Q: What does HSE06 hybrid DFT give for Ti on Al's site in wurtzite AlN (P63mc) (in its lowest form at each charge) (remark: not checked against measurements)?
A: The trace of the relaxation volume tensor for q = -1, EF at the VBM is 7.4 Å3, the relaxation volume of the defect with charge -1, electron chemical potential at the CBM is 0.4 Å3, the slope of defect formation energy vs. (001) biaxial tensile strain, charge state -1, Fermi level at VBM is -322 meV/% and the strain derivative of the defect formation energy under uniaxial tension along [100], charge state -1, Fermi level at the VBM is -114 meV/%.

Task: estimate the RPBE-D3//r2SCAN+rVV10 result for Hf(NEtMe)4 adsorbed on α-cristobalite SiO2(101) with 2.4 OSiMe3 and 2.4 OH per nm² (molecularly adsorbed at 0.61 per nm²) (remark: not checked against measurements; one of several forms of this termination).
Answer: adsorption energy, defined as E(adsorbate/surface) − E(surface) − E(free adsorbate) -0.71 eV

Q: What does r2SCAN with semicore states give for an O atom (bonded to 1 In, 1 Ga and 1 Zn at 1.84 to 2.05 Å) in amorphous InGaZnO4 with a low mass density of 5.24 g cm⁻³ (sample 6, generated by quenching, no defect introduced) (remark: such values missed their lab check; a learned potential made the glass)?
A: The ¹⁷O C_Q is 4.48 MHz.

Task: estimate the B2GP-PLYP-D3(BJ)//ωB97X-D3(BJ) result for the gas-phase dissociative ionization e⁻ + GaH3(SMe2) → GaH2(SMe2) + H⁺ + 2 e⁻ (remark: not checked against measurements).
Answer: thermochemical threshold at 0 K 17.01 eV

Task: estimate the r2SCAN-D4//ωB97X-D3(BJ) result for the gas-phase dissociative electron attachment e⁻ + Me2S → SMe⁻ + CH3 (parent molecule: dimethyl sulfide) (remark: not checked against measurements).
Answer: thermochemical threshold at 0 K 1.15 eV

Task: estimate the CCSD(T)//PBE0-D3(BJ) result for the gas-phase reaction Al(CF3)Cl2 → Al(CF3)Cl + Cl (remark: not checked against measurements).
Answer: BDE at 298 K 483.1 kJ/mol

Task: estimate the detailed balance with unit sticking on r2SCAN+rVV10//rev-vdW-DF2 result for adsorbed MoOI on Mo(321) (remark: the same calculation in rev-vdW-DF2 missed its lab check on binding energies).
Answer: log10 of the desorption rate constant in s⁻¹ at 200 °C -62.4, log10 of the desorption rate constant in s⁻¹ at 300 °C -48.3 and log10 of the desorption rate constant in s⁻¹ at 400 °C -38.4

Q: What does PBEsol on r2SCAN+rVV10 geometries give for rutile TiO2 with 2 Al for Ti and 1 O vacancy in 8 formula units (lowest arrangement found, (101) film at -1% biaxial strain, space group P1, the ideal rutile cell's axes) (remark: this method missed its lab check)?
A: The ion-clamped dielectric constant in the a direction is 5.65, the electronic dielectric constant ε∞ along b is 5.63 and the ε∞ (E ∥ c) is 6.52.

Task: estimate the DFT (PBEsol) result for randomly distributed substitutional Au on Al sites in monoclinic AuAl (P2_1/m) (defect-to-lattice-site ratio 6.0:100, corresponding to 12% of the aluminum positions) (remark: the perfect host distorts too; a cell changed shape, which a film might not allow).
Answer: g(EF), electronic density of states per atom at the Fermi level 0.22 states/(eV atom)

Q: What does transition-state theory on optB88-vdW//r2SCAN+rVV10 give for the reaction Ru(dmbd)(CO)3 → Ru(dmbd)(CO)2* + CO* (Ru(dmbd)(CO)3 = tricarbonyl(2,3-dimethylbutadiene)ruthenium) at a full inhibitor layer of aniline (bound by aniline → C6H6N* + ½ H2; 4.5 per nm²), less one molecule per cell, on bare TiN(100) (1.78 nm² cell, gas at 10 Pa) (remark: not checked against measurements; the product can fall back, so it assumes a further step that takes 1 s; with estimated vibrations)?
A: The common logarithm of the net per-site reaction rate in s⁻¹ at 150 °C, competition from other reactions ignored is -21.6, the common logarithm of the net per-site reaction rate in s⁻¹ at 250 °C, competition from other reactions ignored is -20.6 and the common logarithm of the net per-site reaction rate in s⁻¹ at 350 °C, competition from other reactions ignored is -19.9.

Task: estimate the r2SCAN meta-GGA result for Pca2_1 ZrO2:Ca with 3.12% Ca on the cation sublattice and 1.56% compensating plus 3.12% uncompensated V_O on the O sublattice (no applied stress, random alloy modelled by one Zr31CaO61 SQS, single-domain, axis convention: 1 the longest axis, 3 parallel to P on the fluorite-referenced branch) (remark: not checked against measurements).
Answer: piezoelectric stress coefficient e33 -1.58 C/m2, piezoelectric stress coefficient e31 -1.28 C/m2, piezoelectric stress coefficient e32 -1.65 C/m2, piezoelectric stress coefficient e15 -0.17 C/m2 and piezoelectric stress coefficient e24 0.68 C/m2

Q: What does r2SCAN+rVV10//rev-vdW-DF2 give for the reaction SiCl3N(CH3)2* → SiCl2N(CH3)2* + Cl* on Co/Si-terminated CoSi2(110) (remark: not checked against measurements)?
A: The reaction energy with each species adsorbed separately is -1.17 eV.

Q: What does DFT (PBEsol) give for polar orthorhombic HfO2 (space group 29) with cation-site Y at 6.25% and compensating O vacancies on 1.56% of the O sublattice (film orientation (111), -2% biaxial strain, Hf30Y2O63 simulation cell, one quasi-random structure) (remark: not checked against measurements)?
A: The mean static relative permittivity at constant strain is 21.3, the εzz^S (static, z along the film normal) is 22.4, the one third of the trace of the optical dielectric tensor is 5.08, the long-axis (a) static dielectric constant, strain-clamped is 18.9, the low-frequency dielectric constant along [010], clamped cell is 22.8 and the static relative permittivity εr along the polar c-axis at constant strain is 22.3.

Task: estimate the DFT (PBEsol) result for the Si adatom on Ru/Si-terminated Pnma Ru2Si(010) (ideal cut) (remark: not checked against measurements; this ideal face wouldn't be stable in equilibrium).
Answer: effective formation energy E_f,eff at T = 300 °C, referenced to the stoichiometric bulk -0.07 eV

Q: What does r2SCAN+rVV10 with HSE06 band edges give for interstitial O in 2H-WS2 (P63/mmc) (remark: a further charge may be stable; a lower state may be missing)?
A: The sole stable charge state is 0.00 e.

Task: estimate the r2SCAN meta-GGA result for S-substituted InGaZnO4 (R3m, 6.25% of the O sublattice, 3.1×10²¹ cm⁻³) (crystal with Ga and Zn in separate layers, periodic array of neutral dopants, site beside 1 Ga and 3 Zn, at the undoped r2SCAN lattice, site symmetry 3m, no spin-orbit coupling) (remark: not checked against measurements; another form is close in energy, and other methods may prefer it).
Answer: ΔE on doping of the lowest split VBM level -0.472 eV, VBM spectral weight (lowest split component) 15 %, ΔE on doping of the 2nd-lowest split VBM level 0.396 eV and spectral weight in the next-to-lowest level arising from valence band edge splitting 62 %

Task: estimate the RPBE//r2SCAN+rVV10 result for the reaction SiH2I2(g) → SiH2I* + I* (dissociative adsorption) at the two atoms of one dimer (bare Si and bare Si) on otherwise hydrogen-covered silicon (001)-(2×1) surface (2.36 nm² supercell) (remark: not checked against measurements).
Answer: adsorption energy before reaction (negative if bound) 0.00 eV and overall reaction energy, from the separated reactants to the product -1.82 eV

Task: estimate the r2SCAN meta-GGA result for an In atom (neighbours O at 2.11, 2.16, 2.18, 2.23, 2.31 and 2.36 Å; nearest metal Zn at 2.95 Å; 4.38 Å from the defect) at an O vacancy (charge +1; the missing O was bonded to 1 In, 1 Ga and 1 Zn; nearest metals Ga at 1.8 Å, Zn at 2.1 Å, In at 2.4 Å, Zn at 3.3 Å and Zn at 3.8 Å) in non-crystalline In–Ga–Zn oxide with [In]:[Ga]:[Zn] = 5:1:6 (remark: not checked against measurements; a learned potential made the glass; it may ionize in a larger cell; this method's Ga and In couplings were 30 to 70% too small in two measured radicals; the isotropic part lacks core polarization; this form is never the stable one in HSE06).
Answer: a_iso(¹¹⁵In) 65.1 MHz, principal hyperfine parameter Aii of ¹¹⁵In (smallest in magnitude) 64.2 MHz, second-strongest principal hyperfine coupling to the indium-115 nucleus 64.4 MHz and principal ¹¹⁵In hyperfine coupling constant of greatest magnitude 66.8 MHz

Task: estimate the ωB97M(2)//PBE0-D3(BJ) result for the gas-phase reaction Ru2Cl4(CO)6 → Ru2Cl4(CO)5 + CO (remark: the same calculation in ωB97M-V missed its lab check).
Answer: ΔH_rxn at 298 K 39.9 kJ/mol

Task: estimate the HSE06-D3(BJ)//r2SCAN+rVV10 result for the reaction Zr(CH3)2* + F* + CH4(g) → Zr(CH3)3* + HF(g) at the added Zr atom (originally bonded to 6 F) on β-ZrF4(100) with one added ZrF4 unit (1.54 nm² cell) (remark: not checked against measurements).
Answer: ΔE_uptake of the ligand 2.38 eV

Q: What does r2SCAN+rVV10 give for an isolated Ru adatom on one Ag layer pseudomorphic with W(110) (remark: the clean slab's structure differs between functionals; the added element's arrangement is assumed)?
A: The ΔEex (exchange with a surface atom) is -3.115 eV.

Q: What does ωB97M(2)//PBE0-D3(BJ) give for the gas-phase reaction InH2(NEtMe) → InH2(NHMe) + C2H4 (remark: not checked against measurements)?
A: The heat of reaction at 298 K (ΔH, negative if exothermic) is 81.2 kJ/mol.

Q: What does HISS give for an H interstitial near the interface of pseudomorphic Al0.25Ga0.75N with GaN(0001) (5.3 Å into the GaN from interface 1, the Ga face, (0001), of GaN against Al0.25Ga0.75N, bonded to 1 N at charge +1, bonded to 3 Ga at charge -1, Fermi level at the VBM of GaN, against H2 molecules) (remark: one site in one model; not checked against measurements)?
A: The formation energy (q = +1) is -1.16 eV, the formation energy (q = 0) is 3.13 eV and the formation energy (q = -1) is 5.55 eV.

Q: What does r2SCAN+rVV10 give for single Nb atom on freestanding monolayer 1H-MoS2 with an O_S substitutional defect in the upper face (relaxed adsorption configuration, approached from below) (remark: this method missed its lab check)?
A: The signed height from the midplane of the layer, positive above is -2.95 Å.

Task: estimate the r2SCAN on HSE06 geometries result for boron incorporated on the magnesium sublattice (B_Mg) in periclase (MgO) (charge 0, spin 1/2, about C3v symmetry, nucleus: Mg with 6 O at 2.03 to 2.12 Å and 1 B at 2.53 Å, 2.53 Å from the atom with the most spin, mean of 3 alike).
Answer: ²⁵Mg quadrupolar coupling constant CQ -1.57 MHz and ∫(ρ↑ − ρ↓) dV over the atom's Voronoi cell 0.006 electrons

Task: estimate the HSE06 hybrid DFT result for arsenic incorporated on the nitrogen sublattice (As_N) in β-Si3N4 (charge -1, spin 1/2, on the N site with 3 Si at a mean 1.74 Å, about C1 symmetry, nucleus: N with 3 Si at 1.70 to 1.77 Å, 1.77 Å from the atom with the most spin) (remark: this charge is never the stable one).
Answer: isotropic ¹⁴N hfcc 49.2 MHz, nitrogen-14 anisotropic hyperfine parameter (A∥ − a)/2 1.75 MHz, ¹⁴N quadrupole coupling constant e²qQ/h -2.35 MHz, η 0.61, ∫(ρ↑ − ρ↓) dV over the atom's Voronoi cell 0.057 electrons and net s-electron spin within the atom's projector augmented-wave sphere 0.015 electrons

Q: What does transition-state theory on rev-vdW-DF2//r2SCAN+rVV10 give for the reaction [C4H9S]* + RuCp2 → C5H5* + [C4H9S]Ru(C5H5) (RuCp2 = bis(cyclopentadienyl)ruthenium) at a full inhibitor layer of butanethiol (bound by BuSH → C4H9S* + ½ H2; 5.7 per nm²) on clean Ru(0001) (A = 1.57 nm², P = 10 Pa) (remark: not checked against measurements; a higher saddle may lie on the way; an inhibitor lifts off the surface, over an unknown barrier; from a constrained structure, not a true saddle; includes a rearrangement of the surface; the top may be a constrained point on the way into the layer; with estimated vibrations)?
A: The common logarithm of the net per-site reaction rate in s⁻¹ at 150 °C, competition from other reactions ignored is -46.2, the common logarithm of the net per-site reaction rate in s⁻¹ at 250 °C, competition from other reactions ignored is -37.5 and the common logarithm of the net per-site reaction rate in s⁻¹ at 350 °C, competition from other reactions ignored is -31.5.

Task: estimate the HSE06 hybrid DFT result for interstitial Si in zinc-blende SiGe (F-43m) (an ordered alloy, net spin 1 μB at charge +1 and 0 μB at charge 0) (remark: one charge is never the lowest (negative U)).
Answer: configuration coordinate displacement ΔQ for the +1/0 transition 5.11 amu^½ Å and largest single-atom relaxation between charge states +1 and 0 0.67 Å

Task: estimate the RPBE//rev-vdW-DF2 result for the reaction Al(CH3CH(CH2)CH3)2Cl* → Al(CH3CH(CH2)CH3)2* + Cl* on Al-terminated γ-TiAl(110) (remark: this method puts whole depositions too far uphill).
Answer: reaction energy with each species adsorbed separately 0.07 eV

Q: What does r2SCAN meta-GGA give for wurtzite BeO, 180° domain wall, (31-40) wall plane (kinked IDB*, kink spacing 3½ cells, migrating by kink motion, +4% biaxial strain perpendicular to the polar axis) (remark: not checked against measurements)?
A: The domain wall energy density is 199.9 mJ/m², the Peierls barrier of the domain wall per unit area is 118.7 mJ/m² and the ΔP across the domain wall is 227.6 μC/cm2.

Q: What does r2SCAN meta-GGA give for a hydrogen–phosphorus defect pair (H_i–P_C) in 4H-SiC (lowest-energy structure taken separately for each charge) (remark: the pair may not be bound; not checked against measurements)?
A: The lowest of the three principal elastic dipole components, charge +2, Fermi level pinned to the VBM (positive = lattice dilation) is 20.9 eV, the intermediate principal component of the defect elastic dipole in charge state +2, Fermi energy at the valence-band maximum, positive for a defect that expands the host is 24.0 eV and the largest eigenvalue of the defect force-dipole tensor at charge +2, with the Fermi level at the valence band edge (positive when the defect expands the lattice) is 24.8 eV.

Q: What does r2SCAN+rVV10 give for a freestanding (100)-oriented monoclinic HfO2 (P21/c) thin film with a thickness of 6 cation layers (1×2 in-plane supercell, unpassivated) (remark: not checked against measurements; the k-mesh can miss a band edge)?
A: The ionization energy averaged over both surfaces is 7.56 eV, the electron affinity χ (two-surface average) is 3.37 eV and the calculated Eg (counting any surface states) is 4.19 eV.